Simulation summary

| Crystal | Symmetry | Theory | Result |
|---|---|---|---|
| orthorhombic Ti4RuIr3 | Fmmm | r²SCAN | orbital-resolved DOS at E_F for Ti 3d (eV⁻¹ per Ti atom) 1.10; orbital-resolved DOS at E_F for Ru 4d (eV⁻¹ per Ru atom) 0.45; orbital-resolved DOS at E_F for Ir 5d (eV⁻¹ per Ir atom) 0.39 |
| tetragonal LaRhCuSn2 | P4/nmm | r²SCAN | orbital-resolved DOS at E_F for La 5d (eV⁻¹ per La atom) 0.75; orbital-resolved DOS at E_F for La 4f (eV⁻¹ per La atom) 0.093; orbital-resolved DOS at E_F for Rh 4d (eV⁻¹ per Rh atom) 0.56; orbital-resolved DOS at E_F for Cu 3d (eV⁻¹ per Cu atom) 0.084; orbital-resolved DOS at E_F for Sn 5s (eV⁻¹ per Sn atom) 0.039; orbital-resolved DOS at E_F for Sn 5p (eV⁻¹ per Sn atom) 0.31 |
| trigonal LiGdCu2P2 | P-3m1 | r²SCAN | orbital-resolved DOS at E_F for Gd 5d (eV⁻¹ per Gd atom) 0.091; orbital-resolved DOS at E_F for Gd 4f (eV⁻¹ per Gd atom) 0.006; orbital-resolved DOS at E_F for Cu 3d (eV⁻¹ per Cu atom) 0.024; orbital-resolved DOS at E_F for P 3p (eV⁻¹ per P atom) 0.056 |
| hexagonal Nb7Fe3B8 | P6/mmm | r²SCAN | orbital-resolved DOS at E_F for Nb 4d (eV⁻¹ per Nb atom) 0.38; orbital-resolved DOS at E_F for Fe 3d (eV⁻¹ per Fe atom) 0.43; orbital-resolved DOS at E_F for B 2p (eV⁻¹ per B atom) 0.078 |
| tetragonal Sc2NiAg | P4/mmm | r²SCAN | orbital-resolved DOS at E_F for Sc 3d (eV⁻¹ per Sc atom) 0.77; orbital-resolved DOS at E_F for Ni 3d (eV⁻¹ per Ni atom) 0.49; orbital-resolved DOS at E_F for Ag 4d (eV⁻¹ per Ag atom) 0.065 |
| orthorhombic Ba2Sn2Bi | Cmmm | r2SCAN+rVV10 | orbital-resolved DOS at E_F for Ba 5d (eV⁻¹ per Ba atom) 0.28; orbital-resolved DOS at E_F for Sn 5s (eV⁻¹ per Sn atom) 0.040; orbital-resolved DOS at E_F for Sn 5p (eV⁻¹ per Sn atom) 0.32; orbital-resolved DOS at E_F for Bi 6s (eV⁻¹ per Bi atom) 0.031; orbital-resolved DOS at E_F for Bi 6p (eV⁻¹ per Bi atom) 0.20 |
| tetragonal CaIn | I4/mmm | r²SCAN | orbital-resolved DOS at E_F for Ca 3d (eV⁻¹ per Ca atom) 0.28; orbital-resolved DOS at E_F for In 5s (eV⁻¹ per In atom) 0.043; orbital-resolved DOS at E_F for In 5p (eV⁻¹ per In atom) 0.43 |
| rhombohedral Ba6RhPd2Pt | R3 | r²SCAN | orbital-resolved DOS at E_F for Ba 5d (eV⁻¹ per Ba atom) 0.62; orbital-resolved DOS at E_F for Rh 4d (eV⁻¹ per Rh atom) 0.17; orbital-resolved DOS at E_F for Pd 4d (eV⁻¹ per Pd atom) 0.059; orbital-resolved DOS at E_F for Pt 5d (eV⁻¹ per Pt atom) 0.073 |
| rhombohedral Sc4Au3Zn | R-3m | r²SCAN | orbital-resolved DOS at E_F for Sc 3d (eV⁻¹ per Sc atom) 0.85; orbital-resolved DOS at E_F for Au 5d (eV⁻¹ per Au atom) 0.085; orbital-resolved DOS at E_F for Zn 3d (eV⁻¹ per Zn atom) 0.013 |
| tetragonal YMnCoGe2 | I-4m2 | r²SCAN | orbital-resolved DOS at E_F for Y 4d (eV⁻¹ per Y atom) 0.13; orbital-resolved DOS at E_F for Mn 3d (eV⁻¹ per Mn atom) 0.18; orbital-resolved DOS at E_F for Co 3d (eV⁻¹ per Co atom) 0.15; orbital-resolved DOS at E_F for Ge 4s (eV⁻¹ per Ge atom) 0.005; orbital-resolved DOS at E_F for Ge 4p (eV⁻¹ per Ge atom) 0.047 |
| trigonal CrNi3Sb4 | P-3m1 | r²SCAN | orbital-resolved DOS at E_F for Cr 3d (eV⁻¹ per Cr atom) 0.52; orbital-resolved DOS at E_F for Ni 3d (eV⁻¹ per Ni atom) 0.46; orbital-resolved DOS at E_F for Sb 5s (eV⁻¹ per Sb atom) 0.067; orbital-resolved DOS at E_F for Sb 5p (eV⁻¹ per Sb atom) 0.31 |
| monoclinic La8CuSn2 | C2/m | r²SCAN | orbital-resolved DOS at E_F for La 5d (eV⁻¹ per La atom) 1.00; orbital-resolved DOS at E_F for La 4f (eV⁻¹ per La atom) 0.11; orbital-resolved DOS at E_F for Cu 3d (eV⁻¹ per Cu atom) 0.12; orbital-resolved DOS at E_F for Sn 5s (eV⁻¹ per Sn atom) 0.019; orbital-resolved DOS at E_F for Sn 5p (eV⁻¹ per Sn atom) 0.20 |
| V2Ni6Pd | C2/m | r²SCAN | orbital-resolved DOS at E_F for V 3d (eV⁻¹ per V atom) 1.00; orbital-resolved DOS at E_F for Ni 3d (eV⁻¹ per Ni atom) 0.69; orbital-resolved DOS at E_F for Pd 4d (eV⁻¹ per Pd atom) 0.28 |
| cubic LaAgAuIn | F-43m | r²SCAN | orbital-resolved DOS at E_F for La 5d (eV⁻¹ per La atom) 0.63; orbital-resolved DOS at E_F for La 4f (eV⁻¹ per La atom) 0.056; orbital-resolved DOS at E_F for Ag 4d (eV⁻¹ per Ag atom) 0.047; orbital-resolved DOS at E_F for Au 5d (eV⁻¹ per Au atom) 0.065; orbital-resolved DOS at E_F for In 5s (eV⁻¹ per In atom) 0.016; orbital-resolved DOS at E_F for In 5p (eV⁻¹ per In atom) 0.49 |
| rhombohedral BaGa2Sb2 | R-3m | r2SCAN+rVV10 | orbital-resolved DOS at E_F for Ba 5d (eV⁻¹ per Ba atom) 0.004; orbital-resolved DOS at E_F for Ga 4s (eV⁻¹ per Ga atom) 0.003; orbital-resolved DOS at E_F for Ga 4p (eV⁻¹ per Ga atom) 0.001; orbital-resolved DOS at E_F for Sb 5s (eV⁻¹ per Sb atom) 0.001; orbital-resolved DOS at E_F for Sb 5p (eV⁻¹ per Sb atom) 0.008 |
| Mg2RhIn3 | Pmma | r²SCAN | orbital-resolved DOS at E_F for Rh 4d (eV⁻¹ per Rh atom) 0.33; orbital-resolved DOS at E_F for In 5s (eV⁻¹ per In atom) 0.058; orbital-resolved DOS at E_F for In 5p (eV⁻¹ per In atom) 0.37 |
| hexagonal La10Ge3Te3 | P-62m | r²SCAN | orbital-resolved DOS at E_F for La 5d (eV⁻¹ per La atom) 0.87; orbital-resolved DOS at E_F for La 4f (eV⁻¹ per La atom) 0.082; orbital-resolved DOS at E_F for Ge 4s (eV⁻¹ per Ge atom) 0.006; orbital-resolved DOS at E_F for Ge 4p (eV⁻¹ per Ge atom) 0.14; orbital-resolved DOS at E_F for Te 5s (eV⁻¹ per Te atom) 0.007; orbital-resolved DOS at E_F for Te 5p (eV⁻¹ per Te atom) 0.057 |
| monoclinic Au2RuBr6 | C2/c | r2SCAN+rVV10 | orbital-resolved DOS at E_F for Au 5d (eV⁻¹ per Au atom) 0.12; orbital-resolved DOS at E_F for Ru 4d (eV⁻¹ per Ru atom) 0.92; orbital-resolved DOS at E_F for Br 4p (eV⁻¹ per Br atom) 0.15 |
| Ca3MgNi2 | C2/m | r2SCAN+rVV10 | orbital-resolved DOS at E_F for Ca 3d (eV⁻¹ per Ca atom) 0.43; orbital-resolved DOS at E_F for Ni 3d (eV⁻¹ per Ni atom) 0.52 |
| hexagonal CaRu6P4 | P-6m2 | r²SCAN | orbital-resolved DOS at E_F for Ca 3d (eV⁻¹ per Ca atom) 0.16; orbital-resolved DOS at E_F for Ru 4d (eV⁻¹ per Ru atom) 0.55; orbital-resolved DOS at E_F for P 3p (eV⁻¹ per P atom) 0.11 |
| tetragonal Sr2Pd6As5 | I4/mmm | r²SCAN | orbital-resolved DOS at E_F for Sr 4d (eV⁻¹ per Sr atom) 0.31; orbital-resolved DOS at E_F for Pd 4d (eV⁻¹ per Pd atom) 0.42; orbital-resolved DOS at E_F for As 4s (eV⁻¹ per As atom) 0.055; orbital-resolved DOS at E_F for As 4p (eV⁻¹ per As atom) 0.47 |
| monoclinic Ir2Zn5 | C2/c | r²SCAN | orbital-resolved DOS at E_F for Ir 5d (eV⁻¹ per Ir atom) 0.25; orbital-resolved DOS at E_F for Zn 3d (eV⁻¹ per Zn atom) 0.007 |
| orthorhombic Y3Rh2Si2 | Pbcm | r²SCAN | orbital-resolved DOS at E_F for Y 4d (eV⁻¹ per Y atom) 0.61; orbital-resolved DOS at E_F for Rh 4d (eV⁻¹ per Rh atom) 0.30; orbital-resolved DOS at E_F for Si 3p (eV⁻¹ per Si atom) 0.25 |
| hexagonal Ti4AuSiN2 | P-6m2 | r²SCAN | orbital-resolved DOS at E_F for Ti 3d (eV⁻¹ per Ti atom) 0.60; orbital-resolved DOS at E_F for Au 5d (eV⁻¹ per Au atom) 0.16; orbital-resolved DOS at E_F for Si 3p (eV⁻¹ per Si atom) 0.18; orbital-resolved DOS at E_F for N 2p (eV⁻¹ per N atom) 0.044 |